Simulation summary

r2SCAN predicts that MnInCrSe$_{3}$ (manganese indium chromium selenide) in Cmcm has a Mn-site V$_{zz}$ of -5.00 ×10²¹ V/m², a manganese electric field gradient (EFG) asymmetry parameter of 0.21, an absolute value of eQV_zz/h at the manganese nucleus of 39.9 MHz, a highest Mn NQR frequency of 11.9 MHz, an In-site V$_{zz}$ of -6.14 ×10²¹ V/m² and an indium electric field gradient (EFG) asymmetry parameter of 0.08.
r2SCAN predicts that KTlSO$_{4}$ in P2$_{1}$/m has a ΔE$_{hull}$ of 21 meV/atom, an E$_{coh}$ per atom of 4.16 eV per atom, a crystallographic density D$_{x}$ of 4.48 g/cm^3 and a ΔE$_{f}$ with SOC of -1.664 eV per atom.
r2SCAN gives Y4Ga5Ge2 in P2/m a per-atom electron population of the occupied Ge(4s) states of 1.2, a band center ε_4s − E$_{F}$ of occupied Ge states of -9.24 eV, a per-atom electron population of the occupied Ge(4p) states of 2.9 and a band center ε_4p − E$_{F}$ of occupied Ge states of -3.39 eV.
r2SCAN gives RuPtAs$_{6}$ (ruthenium platinum arsenide) in C2/m a density of states at the Fermi energy of 0.005 per eV per atom.
HSE06 gives KNdS$_{2}$ (potassium neodymium sulfide) in R$\bar{3}$m (remark: 4f levels left out) a theoretical bandgap of 3.12 eV.
r²SCAN shifted to the HSE06 gap predicts that FrAlO$_{2}$ (francium aluminum oxide) in Fd$\bar{3}$m has a direct absorption edge (α = 10 μm⁻¹) of 7.05 eV, an α$_{dir}$(589 nm) of 0.00 per μm and a photovoltaic efficiency limit of a 0.5 μm film from direct optical transitions of 0.0 %.
r2SCAN gives Zr12TiIn3 in P4/mmm an average Bader charge of Zr of 0.35 e, an average Bader charge of Ti of 0.25 e and an average Bader charge of In of -1.49 e.
HSE06 predicts that SrHf$_{4}$N$_{6}$ (strontium hafnium nitride) in Cmcm has a theoretical bandgap of 1.39 eV.
r2SCAN gives KAtO3 in R3m an energy separation between the two highest valence bands of 1.11 eV.
HSE06 predicts that Hf$_{3}$PN$_{6}$ in Cmc2$_{1}$ has a theoretical bandgap of 0.00 eV.
r²SCAN+rVV10 shifted to the HSE06 gap gives Na$_{2}$TlBiSe$_{4}$ (sodium thallium bismuth selenide) in P2/m a long-wavelength refractive index of 3.19, an ε$_{∞}$ of 10.2, an index of refraction at 589 nm of 3.25, a Δn (long-wavelength limit) of 0.278, a birefringence at a wavelength of 589 nm of 0.221 and a direct absorption edge (α = 1 μm⁻¹) of 1.29 eV.
HSE06 predicts that C$_{10}$H$_{40}$Mn$_{2}$N$_{10}$S$_{6}$Sn$_{2}$ in P$\bar{1}$ has a theoretical bandgap of 3.20 eV.
r2SCAN gives intermetallic Ba$_{2}$Au$_{5}$Al$_{5}$ in Amm2 a shear modulus of 37.7 GPa, a modulus of elasticity in tension of 97.9 GPa, a Poisson ratio (ν) of 0.30, a crystallographic density D$_{x}$ of 9.00 g/cm^3, a bulk modulus of 81.1 GPa and an elastic anisotropy (universal index) of 0.15.
r2SCAN predicts that BaAgSi$_{2}$ (barium silver silicide) in Cmcm has a formation energy from the elements of -0.32 eV per atom.
r²SCAN+U+rVV10 gives Rb$_{3}$CuHg$_{2}$Cl$_{9}$ (rubidium copper mercury chloride) in C2/m a formation energy from the elements of -1.37 eV per atom.
r2SCAN predicts that intermetallic Ta$_{2}$Ga$_{5}$ in P4/mbm has an unscreened Drude plasma energy of 3.45 eV, a minimum unscreened ħω_p over polarizations of 3.36 eV, an energy of the lowest plasmon mode of 16.48 eV, an α$_{s}$ (opaque sample) of 43 %, a daylight transmittance of a 10 nm film of 21 % and a hyperbolic window width of 0.00 eV.